{"formula": "Ni₂Al₃", "sg": "P3̄m1, trigonal", "case": "unsupported (101̄0) film with a thickness of 2.84 nm, made, 25 atomic layers, both faces Al-terminated, 300 K, current along [0001]", "xc": "RPBE on rescaled r2SCAN geometries", "remark": "not checked against measurements", "ballistic conductance per width [G₀/nm]": 13.2, "ballistic conductance per cross-sectional area [×10¹⁵ S/m²]": 0.354, "ratio to the bulk's ballistic conductance per area": 0.788, "ratio to the bulk's conductivity (at the same constant relaxation time)": 0.696}
{"formula": "OsAl", "sg": "Pm-3m", "case": "free-standing 1.95 nm thick (100) film, 13 atomic layers, both faces Al-terminated, 300 K, current along [010]", "xc": "r2SCAN", "remark": "not checked against measurements", "ballistic conductance per width (Fermi level shifted by -0.2 eV) [G₀/nm]": 28.7, "ballistic conductance per width (Fermi level shifted by -0.1 eV) [G₀/nm]": 27.7, "ballistic conductance per width (Fermi level shifted by +0.1 eV) [G₀/nm]": 23.6, "ballistic conductance per width (Fermi level shifted by +0.2 eV) [G₀/nm]": 20.9}
{"formula": "PtAl", "sg": "P2₁3, cubic", "case": "unsupported (100) film with a thickness of 1.22 nm, made, 10 atomic layers, both faces Al/Pt-terminated and cut 0.92 Å above the next Al/Pt layer, with 4.2 O atoms/nm² adsorbed in an ordered layer on the top face, 300 K, current along the more conductive in-plane <100> axis", "xc": "PBEsol + non-self-consistent spin-orbit coupling on rescaled r2SCAN geometries", "remark": "not checked against measurements", "ballistic conductance per width [G₀/nm]": 3.66, "ballistic conductance per cross-sectional area [×10¹⁵ S/m²]": 0.233, "ratio to the bulk's ballistic conductance per area": 1.18, "ratio to the bulk's conductivity (at the same constant relaxation time)": 0.841, "ratio to the clean film's ballistic conductance (along the same crystal direction)": 0.786}
{"formula": "Al₃Sc", "sg": "Pm3̄m, cubic", "case": "unsupported (111) film with a thickness of 0.71 nm, made, 3 atomic layers, with 3.5 N atoms/nm² adsorbed in an ordered layer on the top face, 300 K, current along [10-1]", "xc": "PBEsol on rescaled r2SCAN geometries", "remark": "not checked against measurements", "ballistic conductance per width (Fermi level shifted by +0.2 eV) [G₀/nm]": 3.22}
{"formula": "OsSi", "sg": "Pm3̄m, cubic", "case": "unsupported (110) film with a thickness of 0.21 nm, made, 1 atomic layer, 300 K, current along [1-10]", "xc": "r2SCAN", "remark": "not checked against measurements; magnetic here, unlike the bulk, perhaps spuriously", "ballistic conductance per width [G₀/nm]": 4.18, "ballistic conductance per cross-sectional area [×10¹⁵ S/m²]": 1.56, "ratio to the bulk's ballistic conductance per area": 3.41, "ratio to the bulk's conductivity (at the same constant relaxation time)": 3.59, "share of the ballistic conductance in the majority spin channel [%]": 49}
{"formula": "VSi2", "sg": "P6222", "case": "free-standing 0.74 nm thick (10-11) film, 16 atomic layers, both faces Si-terminated and cut 0.60 Å above the next Si layer, 300 K, current along [11-2-3]", "xc": "r2SCAN", "remark": "not checked against measurements; magnetic here, unlike the bulk, perhaps spuriously; functionals differ widely on its moments", "ballistic conductance per width [G₀/nm]": 2.01, "ballistic conductance per cross-sectional area [×10¹⁵ S/m²]": 0.210, "ratio to the bulk's ballistic conductance per area": 0.479, "ratio to the bulk's conductivity (at the same constant relaxation time)": 0.222, "share of the ballistic conductance in the majority spin channel [%]": 38}
{"formula": "TiSi₂", "sg": "Fddd, orthorhombic", "case": "unsupported (010) film with a thickness of 1.24 nm, made, with a the shortest axis and c the longest, 18 atomic layers, both faces Si-terminated and cut 0.72 Å above the next Ti layer, with 4.9 Cl atoms/nm² adsorbed in an ordered layer on the top face, 300 K, current along [100]", "xc": "PBEsol on rescaled r2SCAN geometries", "remark": "not checked against measurements", "ballistic conductance per width (Fermi level shifted by -0.2 eV) [G₀/nm]": 8.39, "ballistic conductance per width (Fermi level shifted by -0.1 eV) [G₀/nm]": 7.99, "ballistic conductance per width (Fermi level shifted by +0.1 eV) [G₀/nm]": 6.33, "ballistic conductance per width (Fermi level shifted by +0.2 eV) [G₀/nm]": 6.20}
{"formula": "Al₂Sc", "sg": "Fd3̄m, cubic", "case": "unsupported (110) film with a thickness of 1.16 nm, made, 9 atomic layers, both faces Al-terminated, 300 K, current along [001]", "xc": "r2SCAN", "remark": "not checked against measurements", "ballistic conductance per width (Fermi level shifted by -0.2 eV) [G₀/nm]": 8.84, "ballistic conductance per width (Fermi level shifted by -0.1 eV) [G₀/nm]": 7.48, "ballistic conductance per width (Fermi level shifted by +0.1 eV) [G₀/nm]": 4.91, "ballistic conductance per width (Fermi level shifted by +0.2 eV) [G₀/nm]": 6.00}